Relaxed structures from a DFT study of an N vacancy near the interface of SiO2 on the polar faces of Al0.25Ga0.75N

They can include metastable forms and reference structures, such as a clean host or a free molecule. Learned potentials proposed many of the starting structures, and made any amorphous part.

A periodic cell (Al20Ga59H6N74O73Si33, charge +1), relaxed in r2SCAN:
265
Lattice="11.4786 0 0 -0.4415 11.4701 0 0.8757 -0.6175 24.9292" pbc="T T T"
N 2.286 8.831 0.435
N 8.492 7.162 0.487
N 4.623 11.066 0.578
N 9.398 4.148 0.688
N 6.24 4.879 0.743
N 3.283 5.704 0.714
N 0.152 6.438 0.7
N 5.416 7.921 0.698
N 1.028 3.387 0.847
N 10.746 9.555 0.847
N 7.784 10.32 0.841
N 1.875 0.409 0.862
N 10.37 1.123 0.93
N 7.222 1.896 0.869
N 4.13 2.693 0.95
Ga 10.29 7.703 1.23
Ga 4.073 9.308 1.159
Ga 6.792 0.078 1.343
Ga 3.737 0.846 1.297
Ga 11.149 4.692 1.334
Ga 8.028 5.396 1.251
Al 5.009 6.143 1.341
Ga 1.911 7.022 1.253
Ga 7.235 8.511 1.268
Al 1.043 10.063 1.271
Ga 9.012 2.384 1.403
Ga 2.777 3.964 1.424
Al 9.483 10.85 1.439
Al 0.589 1.649 1.454
Ga 5.907 3.159 1.499
N 8.032 5.453 3.248
N 1.969 7.009 3.245
N 10.266 7.72 3.218
N 4.09 9.238 3.202
N 1.097 9.982 3.192
N 6.779 0.085 3.301
N 3.726 0.853 3.278
N 0.626 1.641 3.32
N 11.169 4.687 3.283
N 4.999 6.214 3.264
N 7.157 8.485 3.255
N 9.438 10.79 3.318
N 8.974 2.404 3.35
N 5.909 3.209 3.416
N 2.808 3.997 3.362
Al 5.405 7.993 3.622
Ga 1.95 0.326 3.874
Ga 10.325 1.124 3.929
Ga 4.12 2.651 3.944
Ga 1.029 3.432 3.946
Ga 9.393 4.208 3.924
Al 6.323 4.976 3.922
Al 3.249 5.747 3.904
Ga 0.159 6.477 3.869
Ga 8.515 7.218 3.899
Al 2.367 8.755 3.868
Ga 10.784 9.5 3.863
Ga 7.66 10.278 3.921
Ga 4.576 11.032 3.907
Ga 7.212 1.875 3.967
N 1.947 0.335 5.821
N 6.318 5.009 5.818
N 3.249 5.77 5.808
N 0.182 6.448 5.846
N 2.388 8.716 5.787
N 10.785 9.511 5.813
N 10.32 1.111 5.865
N 7.195 1.839 5.905
N 4.121 2.643 5.884
N 1.001 3.447 5.879
N 9.438 4.224 5.874
N 8.49 7.278 5.865
N 7.612 10.258 5.893
N 4.626 11.005 5.865
Al 1.923 6.976 6.426
Al 6.778 0.085 6.495
Ga 3.704 0.829 6.485
Ga 0.626 1.621 6.478
Ga 8.986 2.402 6.463
Ga 5.897 3.191 6.494
Ga 2.791 3.955 6.462
Al 11.185 4.695 6.46
Ga 8.082 5.469 6.529
Ga 5.009 6.282 6.527
Ga 10.32 7.744 6.468
Ga 4.197 9.18 6.456
Ga 1.07 10.033 6.466
Ga 9.452 10.784 6.457
Al 7.306 8.54 6.572
N 11.193 4.669 8.341
N 1.938 6.962 8.32
N 6.771 0.107 8.385
N 3.685 0.883 8.433
N 0.663 1.574 8.419
N 8.988 2.384 8.379
N 5.875 3.231 8.443
N 2.822 3.922 8.393
N 10.288 7.772 8.412
N 7.146 8.482 8.432
N 4.195 9.224 8.422
N 1.083 10.091 8.427
N 9.45 10.765 8.389
N 8.045 5.445 8.475
N 5.07 6.253 8.51
Al 4.126 2.676 8.949
Ga 2.384 8.751 8.944
Ga 10.322 1.104 8.986
Ga 7.219 1.912 9.034
Ga 1.041 3.39 9.045
Ga 9.43 4.163 9.029
Ga 3.274 5.688 9.048
Ga 0.132 6.462 8.957
Ga 7.672 10.295 9.023
Ga 4.572 11.051 9.048
Al 1.971 0.368 9.064
Al 6.333 4.947 9.146
Ga 8.535 7.233 9.122
Ga 10.793 9.54 9.096
Al 5.444 8.006 9.181
N 4.097 2.728 10.782
N 10.311 1.117 10.885
N 9.443 4.103 10.936
N 0.164 6.49 10.876
N 2.37 8.682 10.876
N 7.706 10.287 10.93
N 2.007 0.392 11.009
N 7.264 1.916 10.981
N 1.002 3.308 10.987
N 3.212 5.723 11.027
N 4.544 11.026 11.029
N 6.326 4.931 11.1
N 8.546 7.246 11.053
N 10.842 9.581 11.089
Al 1.883 6.951 11.229
N 5.361 8.078 11.158
Ga 6.805 0.114 11.536
Ga 3.819 1.008 11.54
Ga 11.208 4.671 11.534
Al 0.562 1.538 11.572
Al 9.032 2.368 11.568
Ga 5.828 3.081 11.59
Ga 1.195 10.058 11.609
Ga 9.447 10.833 11.568
Ga 2.758 3.888 11.663
Ga 8.171 5.405 11.672
Ga 7.232 8.539 11.708
Al 3.955 9.339 11.674
Ga 4.986 6.211 11.815
Ga 10.343 7.742 11.758
O 5.066 1.961 13.032
O 2.67 9.777 13.113
O 11.723 0.942 13.185
H 2.808 3.779 13.18
O 6.957 -0.067 13.302
O 9.321 2.126 13.257
O 11.406 5.145 13.268
H 10.542 7.857 13.272
O 8.711 5.26 13.38
O 7.539 8.91 13.472
O 4.994 6.021 13.633
O 9.099 11.03 13.74
Si 10.308 1.078 13.972
Si 7.51 10.405 14.058
Si 10.099 5.237 14.197
Si 5.204 2.268 14.647
O 3.268 7.695 14.569
Si 3.007 9.28 14.682
O 6.387 3.405 14.753
O 4.409 10.03 14.902
Si 4.132 6.361 14.957
O 3.732 2.722 15.14
O 10.158 3.992 15.218
O 2.989 5.235 15.242
O 10.11 6.55 15.181
O 10.633 1.452 15.506
O 5.606 1.01 15.563
O 6.926 10.476 15.575
O 1.154 3.234 15.683
Si 2.687 3.75 15.823
O 1.902 9.54 15.83
O 7.755 5.594 15.879
Si 5.374 10.91 15.86
Si 11.069 2.951 16.02
Si 7.119 4.08 16.051
O 5.028 6.609 16.324
Si 8.95 6.669 16.286
O 8.643 8.269 16.514
O 10.93 9.655 16.645
O 8.126 3.015 16.734
O 5.907 4.287 17.113
Si 0.973 9.389 17.17
Si 9.481 9.393 17.349
O 4.871 10.56 17.346
O 2.973 3.781 17.391
O 10.616 3.066 17.581
Si 5.575 5.78 17.649
O 8.624 10.747 17.626
O 9.461 6.178 17.744
O 1.074 7.926 17.908
Si 9.056 2.97 18.074
O 1.44 10.527 18.249
O 6.907 6.288 18.476
Si 3.127 4.611 18.746
O 4.376 5.648 18.715
O 9.883 8.909 18.85
Si 5.368 -0.462 18.899
O 8.869 1.591 18.873
Si 8.413 5.782 18.918
Si 8.472 0.038 18.954
O 1.818 5.534 18.978
O 4.486 0.889 19.114
O 8.559 4.169 19.064
O 6.898 -0.08 19.155
Si 1.374 7.06 19.273
Si 1.686 -0.372 19.77
O 3.401 3.437 19.811
O 4.449 9.722 19.788
O 2.096 1.181 19.965
O 2.591 7.813 20.023
Si 3.581 1.856 20.071
Si 9.951 9.84 20.186
O 11.193 10.864 20.197
O 8.884 6.498 20.286
O 11.564 6.887 20.264
O 8.656 10.785 20.267
Si 3.266 9.108 20.713
O 2.153 10.276 20.825
Si 10.174 7.124 21.044
O 10.028 8.715 21.328
O 4.333 1.892 21.502
O 5.791 -0.26 22.066
O 3.642 8.659 22.242
Si 5.246 1.152 22.581
O 10.103 6.449 22.555
O 5.346 4.163 23.238
O 1.539 7.311 23.238
O 6.145 8.635 23.18
O 11.48 4.261 23.286
O 2.745 4.699 23.334
O 6.449 1.918 23.369
O 10.185 1.902 23.393
O 8.78 4.103 23.386
O 7.396 6.242 23.399
O 1.549 0.885 23.499
O 4.684 6.593 23.539
Si 2.683 8.381 23.533
Ga 6.028 10.381 23.504
O 8.215 -0.568 23.563
O 8.731 8.314 23.584
O 10.35 10.335 23.619
O 4.136 0.638 23.732
Ga 7.021 3.695 23.712
Ga 1.181 5.568 23.664
Si 8.959 6.724 23.666
O 1.987 9.86 23.673
Si 10.206 3.45 23.795
Si 4.198 5.061 23.835
Si 6.149 7.224 23.833
Ga 11.283 0.583 23.87
Si 2.716 -0.058 24.026
Si 8.874 9.848 23.99
H 8.061 1.253 24.772
H 1.933 2.757 24.75
H 11.562 9.032 24.755
H 5.1 2.121 24.865

A periodic cell (Al20Ga59H6N74O73Si33, charge -2, net moment 1 μB), relaxed in r2SCAN:
265
Lattice="11.4786 0 0 -0.4415 11.4701 0 0.8757 -0.6175 24.9292" pbc="T T T"
N 2.287 8.849 0.422
N 8.495 7.183 0.458
N 5.422 7.945 0.65
N 4.606 11.065 0.563
N 9.381 4.17 0.657
N 6.219 4.916 0.733
N 3.292 5.73 0.705
N 0.146 6.452 0.672
N 1.857 0.421 0.845
N 7.195 1.926 0.845
N 1.017 3.406 0.823
N 10.74 9.577 0.799
N 7.772 10.367 0.774
N 10.357 1.156 0.893
N 4.119 2.703 0.945
Ga 8.009 5.421 1.248
Ga 10.284 7.724 1.211
Ga 7.235 8.546 1.232
Ga 4.089 9.299 1.208
Ga 6.771 0.103 1.334
Ga 3.727 0.852 1.311
Ga 11.133 4.708 1.326
Ga 1.903 7.034 1.254
Al 1.035 10.072 1.268
Al 0.575 1.669 1.444
Ga 8.986 2.405 1.388
Ga 2.77 3.983 1.415
Al 5.009 6.207 1.389
Al 9.471 10.873 1.396
Ga 5.887 3.196 1.51
N 7.215 8.523 3.135
N 7.988 5.456 3.221
N 1.945 7.01 3.222
N 10.266 7.724 3.172
N 4.1 9.218 3.209
N 1.083 9.984 3.169
N 6.733 0.107 3.27
N 3.704 0.848 3.276
N 0.601 1.654 3.297
N 8.931 2.415 3.322
N 2.781 4 3.334
N 11.131 4.693 3.262
N 4.987 6.284 3.297
N 9.433 10.817 3.256
N 5.867 3.241 3.414
Ga 8.501 7.23 3.849
Ga 10.752 9.509 3.833
Ga 1.919 0.329 3.868
Ga 10.291 1.139 3.908
Ga 1 3.447 3.941
Ga 9.345 4.221 3.916
Al 3.228 5.752 3.92
Ga 0.138 6.483 3.868
Al 5.523 8.072 3.862
Al 2.36 8.749 3.863
Ga 7.646 10.307 3.878
Ga 4.546 11 3.935
Ga 7.161 1.893 3.965
Ga 4.083 2.655 3.953
Al 6.264 5.019 3.961
N 1.882 0.327 5.803
N 10.257 1.131 5.827
N 6.186 5.054 5.842
N 3.078 5.665 5.783
N 0.111 6.444 5.826
N 8.46 7.243 5.783
N 2.326 8.706 5.763
N 10.712 9.511 5.766
N 7.605 10.39 5.809
N 7.097 1.862 5.89
N 4.048 2.611 5.885
N 0.91 3.428 5.861
N 9.352 4.224 5.853
N 4.539 10.902 5.888
Ga 6.979 8.523 6.213
Ga 0.547 1.614 6.445
Ga 8.902 2.402 6.437
Al 11.101 4.692 6.439
Al 1.865 6.95 6.418
Ga 10.22 7.738 6.417
Ga 1 10.002 6.414
Ga 9.378 10.793 6.409
Al 6.696 0.079 6.452
Ga 3.653 0.786 6.48
Ga 5.806 3.239 6.5
Ga 2.701 3.919 6.467
Ga 7.965 5.487 6.5
Al 4.083 9.051 6.494
Ga 4.771 6.441 6.595
N 6.667 0.094 8.341
N 11.099 4.652 8.321
N 1.85 6.938 8.319
N 10.179 7.737 8.348
N 7.007 8.451 8.309
N 9.339 10.762 8.331
N 3.583 0.858 8.438
N 0.551 1.561 8.377
N 8.891 2.38 8.352
N 2.729 3.887 8.408
N 4.08 9.209 8.394
N 0.97 10.053 8.357
N 5.78 3.2 8.455
N 7.94 5.415 8.451
N 4.953 6.163 8.623
Ga 10.212 1.087 8.937
Ga 11.516 6.458 8.922
Ga 7.548 10.232 8.91
Al 1.833 0.318 8.986
Ga 7.127 1.88 9.005
Al 4.037 2.653 8.963
Ga 0.947 3.371 9.018
Ga 9.33 4.16 9.01
Ga 8.395 7.232 9.023
Ga 2.275 8.744 8.961
Ga 10.669 9.509 8.999
Ga 4.485 10.996 9.008
Ga 3.169 5.656 9.097
Al 5.337 7.953 9.114
Al 6.237 4.917 9.17
N 10.2 1.107 10.845
N 4.015 2.665 10.825
N 11.544 6.484 10.837
N 7.559 10.267 10.841
N 1.818 0.354 10.887
N 7.185 1.878 10.943
N 9.358 4.088 10.931
N 2.251 8.697 10.878
N 10.634 9.531 10.933
N 0.915 3.304 10.957
N 8.428 7.209 10.977
N 4.432 10.968 11.011
N 6.256 4.895 11.143
N 3.093 5.698 11.102
N 5.299 8.028 11.087
Ga 3.603 0.882 11.279
Al 1.774 6.97 11.257
Ga 9.308 10.801 11.417
Ga 6.682 0.09 11.501
Al 0.46 1.534 11.492
Al 8.933 2.347 11.545
Ga 11.131 4.675 11.492
Ga 5.772 3.049 11.611
Ga 7.137 8.515 11.632
Ga 2.661 3.848 11.695
Ga 8.104 5.4 11.684
Ga 10.21 7.742 11.664
Al 3.897 9.222 11.67
Ga 0.93 10.013 11.71
Ga 4.909 6.207 11.804
O 11.666 1.074 13.141
O 5.297 2.134 13.15
H 2.709 3.662 13.212
O 11.431 5.156 13.225
H 10.39 7.828 13.182
O 6.892 -0.129 13.267
O 9.215 2.14 13.251
O 3.182 9.134 13.275
O 8.745 5.32 13.393
O 7.545 8.894 13.391
O 4.968 6.22 13.655
O 9.066 11.052 13.694
Si 10.255 1.107 13.918
Si 7.507 10.384 13.985
Si 10.148 5.262 14.182
Si 5.393 2.359 14.732
O 6.492 3.557 14.95
Si 3.231 9.192 14.883
Si 4.337 6.323 15.128
O 4.307 10.353 15.143
O 3.886 2.694 15.24
O 10.274 4.01 15.208
O 10.209 6.551 15.21
O 3.132 5.219 15.272
O 3.661 7.752 15.428
O 10.653 1.463 15.455
O 6.991 10.435 15.531
O 5.91 1.146 15.671
O 1.284 3.204 15.654
Si 2.811 3.733 15.832
O 1.875 9.503 15.765
Si 5.521 11.029 15.936
Si 11.187 2.931 15.958
O 7.969 5.499 16.077
Si 7.321 4 16.254
O 5.384 6.241 16.399
Si 9.114 6.642 16.376
O 8.711 8.222 16.59
O 10.939 9.697 16.714
O 8.365 2.889 16.798
Si 1.016 9.409 17.134
O 3.079 3.792 17.413
Si 9.503 9.381 17.416
O 6.244 4.084 17.479
O 5.209 10.661 17.474
O 10.843 3.023 17.558
O 8.589 10.695 17.736
Si 5.82 5.605 17.831
O 9.686 6.212 17.836
O 1.108 7.973 17.942
Si 9.316 2.904 18.12
O 1.534 10.561 18.189
O 7.118 6.214 18.644
Si 3.234 4.626 18.761
O 4.545 5.586 18.815
O 1.956 5.596 18.935
O 9.923 8.879 18.907
Si 5.536 -0.368 19.011
O 9.163 1.546 18.968
Si 8.654 5.74 18.996
Si 8.585 0.049 19.086
O 4.566 0.933 19.15
O 8.852 4.129 19.095
Si 1.501 7.106 19.273
O 7.02 0.115 19.395
Si 1.771 -0.358 19.709
O 3.415 3.459 19.85
O 4.592 9.785 19.842
O 2.15 1.199 19.924
O 2.748 7.862 19.971
Si 3.624 1.881 20.087
O 11.279 10.869 20.133
Si 10.066 9.818 20.227
O 11.752 6.877 20.333
O 9.097 6.45 20.372
O 8.76 10.74 20.373
Si 3.376 9.153 20.716
O 2.239 10.302 20.771
Si 10.366 7.118 21.12
O 10.244 8.712 21.369
O 4.342 1.917 21.528
O 5.763 -0.249 22.093
O 3.68 8.69 22.249
Si 5.248 1.171 22.61
O 10.224 6.479 22.636
O 6.183 8.639 23.12
O 5.35 4.185 23.216
O 1.579 7.32 23.202
O 10.186 1.929 23.342
O 8.778 4.113 23.344
O 11.5 4.253 23.26
O 2.759 4.722 23.322
O 6.457 1.943 23.37
O 7.434 6.276 23.361
O 8.19 -0.547 23.494
O 1.55 0.894 23.46
O 4.703 6.609 23.504
Si 2.705 8.399 23.536
O 8.771 8.351 23.515
Ga 6.01 10.369 23.52
O 2.002 9.881 23.63
O 10.333 10.39 23.551
O 4.124 0.674 23.742
Ga 7.02 3.732 23.729
Ga 1.185 5.581 23.66
Si 8.991 6.765 23.663
Si 10.204 3.471 23.773
Si 4.211 5.085 23.835
Si 6.169 7.24 23.808
Ga 11.281 0.623 23.854
Si 8.863 9.891 23.94
Si 2.709 -0.041 24.02
H 8.019 1.289 24.75
H 1.919 2.78 24.727
H 11.569 9.045 24.707
H 5.093 2.125 24.863

A periodic cell (Al20Ga59H6N74O73Si33, net moment 1 μB), relaxed in r2SCAN:
265
Lattice="11.4786 0 0 -0.4415 11.4701 0 0.8757 -0.6175 24.9292" pbc="T T T"
N 2.304 8.838 0.445
N 8.509 7.169 0.476
N 4.632 11.066 0.583
N 9.408 4.157 0.687
N 3.305 5.718 0.73
N 0.167 6.444 0.707
N 5.434 7.935 0.685
N 1.04 3.396 0.85
N 6.243 4.899 0.754
N 10.762 9.566 0.838
N 7.797 10.344 0.825
N 1.887 0.416 0.866
N 10.382 1.137 0.923
N 7.227 1.911 0.869
N 4.143 2.695 0.958
Ga 10.303 7.713 1.23
Ga 4.1 9.303 1.198
Ga 6.799 0.091 1.349
Ga 3.752 0.848 1.317
Ga 11.159 4.699 1.345
Ga 8.035 5.407 1.259
Ga 1.925 7.03 1.273
Ga 7.251 8.527 1.262
Al 1.059 10.067 1.282
Ga 9.019 2.392 1.408
Ga 2.793 3.972 1.431
Al 5.027 6.181 1.382
Al 9.496 10.861 1.431
Al 0.601 1.658 1.459
Ga 5.915 3.177 1.515
N 8.031 5.454 3.247
N 10.287 7.723 3.208
N 7.211 8.505 3.206
N 4.12 9.229 3.225
N 1.115 9.982 3.199
N 6.778 0.097 3.299
N 3.737 0.851 3.292
N 0.635 1.646 3.321
N 11.171 4.69 3.289
N 5.017 6.257 3.302
N 1.978 7.013 3.256
N 9.461 10.803 3.301
N 8.976 2.408 3.351
N 5.91 3.225 3.427
N 2.816 3.999 3.361
Al 5.487 8.037 3.777
Ga 1.956 0.328 3.881
Ga 10.332 1.13 3.934
Ga 9.39 4.213 3.931
Al 3.26 5.75 3.923
Ga 0.168 6.482 3.881
Ga 8.53 7.223 3.885
Al 2.39 8.754 3.882
Ga 10.791 9.504 3.861
Ga 7.679 10.295 3.911
Ga 4.585 11.02 3.932
Ga 7.21 1.884 3.975
Ga 4.124 2.654 3.957
Ga 1.035 3.438 3.954
Al 6.316 4.997 3.952
N 1.939 0.331 5.827
N 6.275 5.025 5.844
N 3.185 5.714 5.809
N 8.496 7.257 5.834
N 2.415 8.718 5.804
N 10.781 9.51 5.809
N 10.317 1.118 5.866
N 7.172 1.852 5.909
N 4.108 2.63 5.895
N 0.977 3.435 5.882
N 9.419 4.222 5.877
N 0.168 6.452 5.854
N 7.643 10.346 5.86
N 4.603 10.954 5.897
Al 1.919 6.963 6.43
Ga 7.079 8.521 6.39
Al 6.764 0.088 6.484
Ga 3.702 0.817 6.488
Ga 0.612 1.616 6.478
Ga 8.971 2.399 6.46
Ga 5.878 3.212 6.502
Ga 2.765 3.936 6.468
Al 11.167 4.694 6.457
Ga 8.048 5.477 6.522
Ga 10.282 7.747 6.458
Al 4.148 9.182 6.488
Ga 1.062 10.022 6.458
Ga 9.44 10.783 6.45
Ga 4.928 6.339 6.568
N 11.172 4.658 8.342
N 1.918 6.944 8.332
N 6.753 0.099 8.379
N 3.667 0.871 8.441
N 0.643 1.562 8.421
N 8.97 2.376 8.379
N 2.797 3.901 8.405
N 10.262 7.763 8.404
N 7.098 8.468 8.411
N 4.172 9.217 8.39
N 1.065 10.078 8.423
N 9.433 10.757 8.386
N 5.856 3.214 8.455
N 8.02 5.433 8.475
N 5.038 6.208 8.584
Ga 0.103 6.455 8.945
Ga 2.369 8.737 8.933
Ga 10.3 1.092 8.976
Ga 7.201 1.898 9.027
Al 4.108 2.663 8.954
Ga 1.018 3.378 9.044
Ga 9.405 4.159 9.023
Ga 7.645 10.26 8.98
Ga 4.558 11.033 9.035
Al 1.951 0.355 9.052
Ga 3.251 5.661 9.069
Ga 8.488 7.237 9.081
Ga 10.77 9.526 9.074
Al 6.311 4.93 9.16
Al 5.411 7.983 9.164
N 4.077 2.714 10.792
N 10.291 1.107 10.882
N 9.424 4.092 10.936
N 0.136 6.48 10.868
N 2.35 8.669 10.869
N 7.682 10.271 10.905
N 1.982 0.376 11.002
N 7.248 1.9 10.978
N 0.98 3.295 10.989
N 8.517 7.236 11.029
N 4.525 11.01 11.024
N 6.312 4.911 11.121
N 3.178 5.703 11.058
N 10.819 9.567 11.074
Al 1.854 6.939 11.219
N 5.333 8.067 11.159
Ga 6.789 0.096 11.519
Ga 3.795 0.986 11.512
Ga 11.188 4.662 11.524
Ga 9.421 10.817 11.526
Al 0.541 1.527 11.565
Al 9.012 2.356 11.561
Ga 5.815 3.065 11.594
Ga 1.168 10.04 11.579
Ga 2.733 3.869 11.677
Ga 8.155 5.4 11.666
Ga 10.309 7.73 11.734
Ga 7.207 8.527 11.689
Al 3.936 9.323 11.667
Ga 4.966 6.199 11.808
O 5.073 1.964 13.044
O 2.673 9.75 13.114
O 11.71 0.944 13.185
H 2.774 3.727 13.193
H 10.506 7.844 13.249
O 6.945 -0.083 13.29
O 9.303 2.121 13.254
O 11.407 5.136 13.261
O 8.713 5.274 13.377
O 7.531 8.9 13.456
O 4.987 6.027 13.637
O 9.087 11.024 13.745
Si 10.292 1.07 13.963
Si 7.504 10.394 14.043
Si 10.101 5.239 14.189
O 3.268 7.694 14.615
Si 5.214 2.267 14.651
Si 3.007 9.279 14.683
O 6.39 3.412 14.764
O 4.4 10.041 14.911
Si 4.135 6.356 14.965
O 3.743 2.712 15.161
O 10.16 3.995 15.215
O 2.994 5.227 15.25
O 10.118 6.547 15.182
O 10.623 1.451 15.499
O 5.628 1.014 15.572
O 6.926 10.462 15.566
O 1.158 3.225 15.68
Si 2.691 3.742 15.825
O 1.896 9.553 15.825
O 7.761 5.592 15.887
Si 5.381 10.911 15.858
Si 11.07 2.947 16.008
Si 7.127 4.078 16.058
O 5.039 6.595 16.332
Si 8.959 6.668 16.285
O 8.647 8.267 16.514
O 10.928 9.663 16.648
O 8.136 3.012 16.737
O 5.922 4.278 17.132
Si 0.975 9.398 17.167
Si 9.479 9.395 17.348
O 4.886 10.562 17.35
O 2.968 3.776 17.396
O 10.626 3.064 17.575
O 8.618 10.747 17.627
Si 5.584 5.773 17.657
O 9.47 6.181 17.745
O 1.079 7.936 17.907
Si 9.07 2.97 18.074
O 1.444 10.537 18.245
O 6.915 6.286 18.483
Si 3.128 4.611 18.748
O 4.383 5.641 18.721
O 9.882 8.913 18.848
Si 5.374 -0.455 18.902
O 8.883 1.592 18.875
Si 8.425 5.783 18.919
Si 8.476 0.042 18.956
O 1.824 5.541 18.972
O 4.488 0.894 19.11
O 8.575 4.17 19.063
O 6.901 -0.065 19.162
Si 1.382 7.067 19.271
Si 1.691 -0.369 19.768
O 3.398 3.439 19.816
O 4.454 9.73 19.79
O 2.104 1.182 19.971
O 2.604 7.815 20.017
Si 3.589 1.858 20.077
Si 9.957 9.844 20.185
O 11.194 10.873 20.185
O 8.896 6.503 20.283
O 11.573 6.892 20.26
O 8.659 10.785 20.267
Si 3.274 9.109 20.718
O 2.152 10.271 20.82
Si 10.185 7.128 21.046
O 10.044 8.719 21.323
O 4.349 1.895 21.499
O 5.794 -0.257 22.076
O 3.654 8.659 22.24
Si 5.259 1.16 22.589
O 10.11 6.455 22.55
O 5.356 4.175 23.243
O 1.561 7.315 23.241
O 6.16 8.638 23.16
O 11.488 4.281 23.284
O 6.462 1.931 23.366
O 10.209 1.919 23.379
O 8.787 4.106 23.387
O 2.763 4.702 23.352
O 7.409 6.255 23.391
O 8.218 -0.559 23.542
O 1.564 0.885 23.494
O 4.692 6.604 23.539
Si 2.706 8.383 23.547
Ga 6.032 10.379 23.516
O 8.751 8.328 23.574
O 10.355 10.356 23.595
O 4.145 0.656 23.736
Ga 7.028 3.712 23.732
Ga 1.199 5.574 23.682
Si 8.97 6.738 23.667
O 2.017 9.867 23.67
Si 10.218 3.463 23.799
Si 6.161 7.235 23.834
Ga 11.297 0.598 23.872
Si 4.214 5.072 23.855
Si 2.731 -0.051 24.034
Si 8.883 9.866 23.981
H 11.586 9.04 24.746
H 8.061 1.271 24.773
H 1.945 2.768 24.753
H 5.114 2.117 24.873
